Computed values

| Crystal | Space group | System | Method | Density of states within about 0.4 eV of the Fermi level [states/eV per atom] | Spin polarisation near the Fermi level [%] | Net spin moment of the cell [μB] | Largest spin moment on one atom [μB] |
|---|---|---|---|---|---|---|---|
| PtNi3 | Cmmm | neutral H interstitial, 32-atom cell | r2SCAN+rVV10 | 1.101 | -72.79 | 21.55 | 0.876 |